interstitial C at the Σ9 (221)[1-10] symmetric tilt grain boundary in CsCl-type RuAl, most stable site, one solute atom per 0.80 nm² / r2SCAN / nearest Ru neighbor distance of the C solute: 1.99 Å / nearest Al neighbor distance of the C solute: 2.07 Å / net atomic charge of the C solute (Bader): -1.28 e / volume of the Voronoi polyhedron around the C solute: 9.6 Å^3
freestanding (-101)-oriented monoclinic HfO₂ (P21/c) thin film with a thickness of 8 cation layers, with 1 adsorbed H₂O per face in a 35 Å² surface unit cell / one-shot HSE06 on r2SCAN+rVV10 orbitals and geometries (remark: the same calculation in r2SCAN+rVV10 missed its lab check) / specific surface energy (mean of both faces, relative to the crystal and free H2O at 0 K): 0.63 J m-2 / total-energy change on adsorption per H₂O added to the pristine slab (negative if stabilizing): -1.830 eV
amorphous MoO3 with 4.1 OH per nm² (a model of molybdenum's native oxide), reaction O-[C3H9Si]* + MoO2Cl2 → O-MoOCl2(O[C3H9Si])* at a full inhibitor layer of (dimethylamino)trimethylsilane (bound by SiMe3(NMe2) + H* → SiC3H9* + C2H7N; 2.7 per nm²), 1.46 nm² cell / optB88-vdW//r2SCAN+rVV10 (remark: not checked against measurements; from a constrained structure, not a true saddle; one patch of a glass that a learned potential made) / TS energy relative to separated reactants: 0.46 eV / barrier height measured from the adsorbed state: 0.95 eV
CF₂ on an otherwise clean Ir(111) surface, intact molecule, surface coverage 0.98 nm^-2 / rev-vdW-DF2 (remark: the same calculation in r2SCAN+rVV10 missed its lab check) / adsorption energy, negative when adsorption is favourable: -2.67 eV
the reaction SiI3N(C(CH3)(NCH(CH3)2))(CH(CH3)2)* → iPr-amd* + SiI3* on Si-terminated NiSi2(111), iPr-amd: N,N'-diisopropylacetamidinate / r2SCAN+rVV10//rev-vdW-DF2 (remark: not checked against measurements; a lower, chelated state may have been missed) / ΔEr (each adsorbed species calculated separately): -1.95 eV
reaction MoOClBr(g) + e⁻ → MoOCl⁺(g) + Br⁻(g) + e⁻ / PBE0-D3(BJ)//ωB97X-D3(BJ) (remark: not checked against measurements) / Eth (thermochemical, 0 K): 8.85 eV
Ti(N(CH3)2)2(C2H4)Cl adsorbed on Al-terminated Al3Ti(110) / rev-vdW-DF2 (remark: this method missed its lab check) / energy of formation from Ti(s), CH₄(g), NH₃(g), HCl(g) and H₂(g): 1.44 eV
a shorted capacitor of polar (Pca21) Hf0.5Zr0.5O2 (001) between W(110) electrodes, 8 cation planes thick, ordered alloy, bcc W strained to fit the film, abrupt single-domain model, polarization counted from cubic fluorite, with 1/2 O added and 1/2 H added for each outermost cation at its top interface, at the top electrode / r2SCAN+rVV10 (remark: this method missed its lab check; includes any change in the interface's bonding) / change in electron barrier height on polarisation reversal (pointing away from the electrode minus towards it): 0.06 eV / change in electron Schottky barrier height on polarization reversal, scaled to a thick film (P away from minus toward the electrode): 0.05 eV / effective screening length λ: 0.004 Å
oxygen–calcium neutral-atom pair in isolation, different orbitals for different spins, lowest state found / scalar-relativistic r2SCAN / ⟨S^2⟩ at 0.35 Å separation: 1.00 / ⟨S^2⟩ at 0.4 Å separation: 1.00 / ⟨S^2⟩ at 0.45 Å separation: 1.00 / ⟨S^2⟩ at 0.5 Å separation: 2.00 / ⟨S^2⟩ at 0.6 Å separation: 2.00 / ⟨S^2⟩ at 0.7 Å separation: 0.35
amorphous SiO2 with 4.1 OH per nm², band of the rock of CH3 bonded to C (mixed with the C-C stretch of CH2 bonded to C and Si; the lower in wavenumber of 2 such; one mode per cell) at the reacting site after the step O-H* + Si(nPr)Cl3 → O-Si(nPr)Cl2* + HCl, 1.5 nm² cell / rev-vdW-DF2 (remark: not checked against measurements; one small patch, and a learned potential made the glass; the product may have lower forms) / absolute IR intensity A per cell (E-field perpendicular to the surface): 10 km/mol
Cl atom loss from gaseous AlF₂Cl to form AlF₂ / r2SCAN-D4//ωB97X-D3(BJ) (remark: not checked against measurements) / 0 K bond dissociation energy: 4.90 eV
underdense amorphous InGaZnO₄ of density 5.53 g/cm³, In atom (bonded to 6 O at 2.14 to 2.29 Å), quenched structure 6, no defects / r2SCAN with semicore states (remark: such values missed their lab check, which had only other elements; a learned potential made the glass) / QCC C_Q for In-115: 184 MHz
(2×2)-O/Ru(0001) (0.25 ML, hcp hollow), C atom (in CH3Al; bonded to 3 H and Al) of reacted AlHMe2 (split into CH4Al (on O and Ru) and CH3 (on Ru)), areal coverage of 0.99 per square nanometer / r2SCAN on r2SCAN+rVV10 geometries (remark: other products may be lower) / Bader effective charge of carbon in the ground state: -0.71 e
a-Al₂O₃ with a surface OH coverage of 7.2 per nm², reaction O-H* + Mo(NtBu)2(NMe2)2 → O-Mo(NtBu)2(NMe2)* + HNMe2 (Mo(NtBu)2(NMe2)2 = bis(tert-butylimido)bis(dimethylamido)molybdenum) at a full inhibitor layer of (dimethylamino)trimethylsilane (bound by SiMe3(NMe2) + H* → SiC3H9* + C2H7N; 2.7 per nm²), surface cell area 1.11 nm² / r2SCAN+rVV10 (remark: one patch of a glass that a learned potential made; the slab has a lower form) / atoms-in-molecules (AIM) charge of the reacting O atom at the transition state: -1.48 e / atoms-in-molecules (AIM) charge of the reacting H atom at the transition state: 0.57 e / atoms-in-molecules (AIM) charge of the reacting Mo atom at the transition state: 2.29 e / atoms-in-molecules (AIM) charge of the reacting N atom at the transition state: -1.21 e
Cu_3/m-ZrO₂(-111) (clean surface), not reacted with the substrate / rev-vdW-DF2 (remark: the same calculation in r2SCAN+rVV10 missed its lab check) / energy of the heaped or upright form less the flat-lying form: 0.28 eV
gas-phase dissociative ionization e⁻ + HfCp(OH)3 → Hf(OH)3 + Cp⁺ + 2 e⁻ / ωB97M-V//ωB97X-D3(BJ) (remark: not checked against measurements) / Eth (thermochemical, 0 K): 12.50 eV
amorphous In-Ga-Zn-O (In:Ga:Zn = 2:1:1), Zn atom (bonded to 4 O at 1.88 to 1.98 Å), quenched structure 7, no defects / r2SCAN with semicore states (remark: such values missed their lab check; a learned potential made the glass) / ⁶⁷Zn NMR quadrupolar coupling parameter C_Q: -13.2 MHz
Mo(N(CH₃)₂)3* dissociation to Mo(N(CH₃)₂)2* + N(CH₃)₂* on the Si termination of Mo₃Si(110) / RPBE//rev-vdW-DF2 / energy barrier for the surface reaction from the adsorbed initial state: 0.30 eV
amorphous In-Ga-Zn-O (In:Ga:Zn = 10:1:1), O atom (neighbours In at 2.06 Å (which has 5 O), In at 2.08 Å (6 O), In at 2.18 Å (5 O)), quenched, defect-free, sample ID 3, 1 eV broadening applied, energy calibrant: measured ZnO peak / r2SCAN with half a core hole (remark: not checked against measurements; a learned potential made the glass) / peak absorption cross section at the oxygen K edge (1st peak out of 4): 1.05 Mb / O K-edge absorption cross section at the 2nd of 4 peaks: 0.94 Mb / photoabsorption cross-section σ at the 3rd of 4 O K-edge peaks: 0.50 Mb / oxygen K-edge X-ray absorption cross section at peak 4 of 4: 0.50 Mb
slab of Pca2_1 Hf₀.₅Zr₀.₅O₂(111) in contact on both sides with the N face of short-circuited VN(111) electrodes, single-domain ordered-alloy slab with 6 cation planes, rock-salt-structured VN strained to match it, abrupt contacts, P = 0 for cubic fluorite / r2SCAN+rVV10 (remark: not checked against measurements; the electrode is strained by up to 6.9%; an electrode reconstructed) / Pz(film center)/Pz(bulk): 92 %
gaseous AcOEt, name: ethyl acetate / r2SCAN-D4//ωB97X-D3(BJ) / adiabatic ionization energy: 9.58 eV
tetragonal Mo₂N (molybdenum nitride) in No. 141, vacancy-mediated titanium diffusion, substituting for Mo, as a complex with a vacant Mo site / RPBE on r2SCAN geometries (remark: not checked against measurements; the host's order may not be its lowest; the perfect host can distort, which makes this less sure; the ideal crystal is unstable in this method; may not be converged with the cell's size) / binding energy of the solute–vacancy pair (positive values mean binding): -0.28 eV
tetragonal (P42/nmc) HfO2 with La on 6.25% of the cation sites and F on 3.12% of the anion sites, stress-free, one quasi-random Hf30La2O62F2 cell / r2SCAN+rVV10 (remark: this method missed its lab check; the tetragonal cell is distorted, and is tetragonal only on average; linear only in small fields; functionals disagree widely) / direction-averaged clamped-strain static permittivity: 51.5 / lowest principal low-frequency permittivity at constant strain, electronic plus ionic: 20.4 / intermediate principal low-frequency dielectric constant at constant strain, ionic plus electronic: 57.6 / maximum principal value of the clamped static dielectric tensor (constant strain): 76.6
Si, Rh_Si defect, most favourable atomic arrangement for each defect charge / r2SCAN / isotropic elastic dipole in charge state +1 with the Fermi level at the VBM (positive for lattice expansion): -1.9 eV
Al substituted for Si at the (113) twin boundary in TiSi₂ (C54 structure), 1.4 solute atoms per nm², with a the shortest axis and c the longest / LAK + Landauer transport (remark: the same calculation in r2SCAN missed its lab check on pure metals' clean boundaries; may not be converged) / excess specific resistance relative to the clean boundary: 0.040 fΩ m² / specific resistance (resistance × area): 1.70 fΩ m² / mean probability of electron backscattering at the interface: 50.8 % / conductance per area from the Landauer formula: 0.2977 ×10¹⁵ S/m²
gas-phase reaction ZnEt2 + H2O → ZnEt(OH) + C2H6 / PBE0-D3(BJ) (remark: not checked against measurements; the barrier from the reactants' complex may be much higher) / apparent enthalpy barrier of the single step at 298 K, relative to infinitely separated reactants: 65.6 kJ mol⁻¹ / activation entropy at 298 K and 1 bar for a single step, relative to separated reactants: -144 J/(mol K)
amorphous Si3N4 with 4.3 NH2 and 4.3 NH per nm², reaction [C2H3O2]* + Hf(MeCp)2Me2 → Me* + [C2H3O2]Hf(MeCp)2Me (Hf(MeCp)2Me2 = dimethylbis(methylcyclopentadienyl)hafnium) at a full inhibitor layer of acetic acid (bound by AcOH + NH2* → C2H3O2* + NH3; 4.3 per nm²), 1.16 nm² cell / r2SCAN+rVV10 (remark: not checked against measurements; an unconfirmed saddle; its edge-sharing tetrahedra may be unusually reactive; one patch of a glass that a learned potential made; the slab has a lower form) / TS energy relative to separated reactants: 1.54 eV / barrier height measured from the adsorbed state: 2.47 eV
gas-phase dissociative ionization e⁻ + nPrCOOH → nPr⁺ (rearranged) + HOCO + 2 e⁻, parent molecule: butyric acid / B2GP-PLYP-D3(BJ)//ωB97X-D3(BJ) (remark: this method's mean absolute error is over its lab check's limit) / Eth (thermochemical, 0 K): 11.11 eV
amorphous In-Ga mixed oxide with a molar In-to-Ga ratio of 2:1, O atom (bonded to 3 In and 1 Ga; 2.55 Å from the defect) at interstitial H (charge -1; as H on metal; nearest metals In at 1.8 Å, In at 2.2 Å, In at 2.5 Å, In at 3.0 Å and In at 3.2 Å) / HSE06 on r2SCAN geometries (remark: such values missed their lab check; a learned potential made the glass; usually not the lowest form at this charge; includes a lasting rearrangement of the glass) / electric quadrupole coupling constant C_Q of the O-17 nucleus: -3.57 MHz
wurtzite AlN with In on 16.7% of the cation sites, with the dopants confined to every second basal plane, stress-free, Al40In8N48 cell, lowest unconstrained path found for polarization reversal in 48 formula units / r2SCAN (remark: not checked against measurements) / ferroelectric switching barrier: 91.8 meV per formula unit
gas-phase reaction AlCpI2 → AlCpI + I / a collision-limit estimate on r2SCAN-D4//PBE0-D3(BJ) with Lindemann falloff (remark: not checked against measurements) / log10 of the upper limit to the rate constant in s⁻¹ at 300 °C in 100 Pa of N₂: -10.2
Al(C₂H₅)₂F on the Al/Co-terminated (110) surface of CoAl / rev-vdW-DF2 (remark: some starts fell apart, so it may be short-lived) / adsorption zero-point energy difference, adsorbed minus free state: 0.01 eV / q_Bader(ads): -0.07 e / work-function difference between the surface with and without the adsorbate, one adsorbate per 0.91 nm²: -0.36 eV / highest harmonic wavenumber of the adsorbate: 2981 cm^-1